r2SCAN+U predicts that TiV$_6$O$_8$ (I$\bar{4}$2m) has a formation energy from the elements of -2.4 eV/atom.
r2SCAN gives the (100) facet of LiSbSe$_2$ (Fd$\bar{3}$m) an E$_{vac}$ − E$_{VBM}$ of 4.7 eV.
AMSET (r2SCAN's bands fitted to HSE06's, with spin-orbit coupling) predicts that 2H-gallium phosphide (temperature: 300, bands: hse06, carriers: holes, doping: 19) has an AMSET-predicted Seebeck coefficient α at n$_h$ = 10¹⁹ cm⁻³ and T = 300 K of 285 μV K⁻¹, a (S²σ)_max for hole doping (AMSET, T = 300 K) of 25.8 μW/(cm K²), an AMSET best-axis power factor S²σ at optimal hole doping at 300 K of 27.4 μW/(cm K²), an AMSET p-type PF_best/PF_worst at 300 K and the optimal doping for the best axis of 1.2 and a p-type zT_max at 300 K for an assumed κ$_{lat}$ of 0.47.
r2SCAN predicts that CsNb$_2$O$_6$ (Fd$\bar{3}$m) has a square root of the Fermi-surface average of v_F² of 1.45 10⁵ m/s, a plasma frequency for light polarized along a of 1.31 eV, a b-axis plasma frequency of 1.31 eV and a c-axis plasma energy ħω_p of 1.31 eV.
r2SCAN+rVV10 predicts that antimony phosphide (Pnma) has a formation energy from the elements of 0.1 eV/atom.
HSE06 gives ZrBeP$_2$ (I$\bar{4}$2d) a computed smallest direct gap of 1.54 eV.
strained cells' levels (r2SCAN, without spin-orbit coupling) gives rock salt strontium polonide (temperature: 300, bands: hse06, carriers: electrons, doping: 19) a conduction-band deformation potential of 3.2 eV.
phonons alone in PBEsol, with the spins held in order, at 300 K gives Fe$_3$Pt (Fm$\bar{3}$m) an electron-phonon resistivity ρ$_e$-ph at T = 300 K of 3.67 micro-ohm cm and an electron mean free path due to electron-phonon scattering at 300 K of 48.2 nm.
r2SCAN predicts that Li$_3$O (R$\bar{3}$c) has a shear modulus of 7 GPa and a modulus of elasticity of 18 GPa.
r2SCAN+U predicts that VSbO$_3$ (Pnma) has a maximum local magnetic moment of 1.59 μ_B, a magnetisation μ$_{0M}$ of 0.40 T and a FM stabilisation energy against the most favourable competing order of 1 meV per magnetic atom.
PBEsol predicts that NiCu$_3$Zn$_2$ (P4/mmm) has an electrical resistivity at 300 K of 3 micro-ohm cm.
Boltzmann equation in PET-MAD, on a structure that the potential relaxed and DFT didn't predicts that KAlSi$_7$As$_2$ (R3m) (temperature: 300) has a direction-averaged lattice thermal conductivity at 300 K from the phonon BTE with a machine-learning interatomic potential of 12.73 W/m·K, a lattice thermal conductivity along the most conductive direction at 300 K from the Boltzmann transport equation with a machine-learned potential of 18.26 W/m·K, a smallest eigenvalue of κ$_{lat}$ (ML potential, phonon BTE, T = 300 K) of 1.68 W/m·K, a max-to-min anisotropy ratio of the phonon thermal conductivity at 300 K from BTE calculations with a machine-learned force field of 10.87, an isotopically pure mean κ$_L$ at 300 K (MLIP, BTE) of 13.24 W/m·K and a MLIP-BTE average phonon linewidth normalized by frequency at 300 K of 0.54 %.
HSE06 gives Zn3BeS4 (P-4m2) a computed smallest direct gap of 3.88 eV.
r2SCAN predicts that LuWB$_4$ (Pbam) has an atomic volume of 10 Å³ per atom.
r2SCAN gives ZnSnTeO$_6$ (P4$_2$nm) a bulk modulus K of 189 GPa.
r2SCAN predicts that Zr$_4$Ni$_2$N (Fd$\bar{3}$m) has a crystallographic density D$_x$ of 7.29 g/cc, an atomization energy per atom of 6.11 eV/atom and a DOS at E$_F$ of 0.63 per eV per atom.